First-principles data

Formula & Space group & System & Method & Calculated smallest valence-to-conduction band gap at the same k-point [eV] \\
\hline
Be4CsP3 & P4/mmm, no. 123 & +2% uniaxial strain along [100], other dimensions held & DD-r2SCANH & 1.645 \\